## C12H6N2O2S [P21/c], at 6 GPa
r2SCAN+D4 results
hole mass (harmonic mean over directions): 1.862 m_e

## Na4CuCl5 [R3m]
vdW-DF-C09 results
hole mass (harmonic mean over directions): 2.073 m_e